DFT results

Task: estimate the r2SCAN result for the (100) UCoGa₅ surface [P4/mmm].
Answer: surface energy σ 1.46 J/m^2

Task: estimate the HSE06 result for Cu₂ZnGeTe₃Se [Cm].
Answer: calculated minimum direct energy gap 0.56 eV

Q: What does r2SCAN+rVV10 give for ScGa₂ [Cmmm] (remark: with most of the surface rearranged)?
A: The elongation ratio of the Wulff shape is 1.03, the Wulff shape flatness is 1.16, the fraction of the Wulff shape covered by the predominant {hkl} family is 21 %, the area-weighted mean surface energy from the Wulff construction is 1.369 J/m^2, the nanoparticle formation energy (size 5 nm) is -0.404 eV per atom and the Wadell sphericity of the Wulff polyhedron is 0.95.

Task: estimate the r2SCAN result for the (010) Ca₂CrNbO₆ surface [P2₁/c].
Answer: surface energy σ 1.52 J/m^2

Task: estimate the r2SCAN result for the (011) Bi₁₁SnF₃₆ surface [C2] (remark: perhaps lowered by a distortion).
Answer: surface energy σ 0.35 J/m^2

Task: estimate the r2SCAN result for TiTa₃Nb₃ [P2₁/m].
Answer: calculated VBM–CBM gap 0.00 eV

Task: estimate the r2SCAN result for the (100) Mg₂Zn₃SeS₄ surface [Cm].
Answer: surface energy σ 0.48 J/m^2

Task: estimate the r2SCAN result for Mg₃NiO₄ [Pm3̄m].
Answer: ρ 4.42 g/cm³, decomposition energy ΔEd (compound minus competing phases) -10 meV per atom and E_coh 5.18 eV per atom